DFT results

Crystal  Space group  System  Functional  Result  measured
SnO  Pmn2₁, orthorhombic  -3% biaxial strain in the (010) plane, other dimensions held  r2SCAN+rVV10  calculated minimum direct band gap 2.049 eV  unstrained SnO (P4/nmm): smallest direct gap 2.27 eV
W₅Mo₂  Fmmm, orthorhombic  -3% biaxial strain in the (001) plane  DFT-PBE  lattice constant a 3.083 Å; cell length b 4.359 Å; length of lattice vector c 32.28 Å; mass per unit volume 17.02 g/cm3; average nearest-neighbor distance ⟨dNN⟩ 2.669 Å; smallest first-neighbour distance of molybdenum 2.669 Å  -
BN  -  sheet  DFT (LDA)  mean in-plane stiffness (2D Young's modulus) 282.2 N/m  -
ZnSn₃O₄  P4mm, tetragonal  -  rev-vdW-DF2  volume per atom 17.7 Å^3/atom  -